Within DFT (r2SCAN), C (space group R-3m) (remark: doubtful: it includes the strain energy of another functional's geometry) is found to have an energy relative to the P63/mmc phase of 1.65 meV/atom.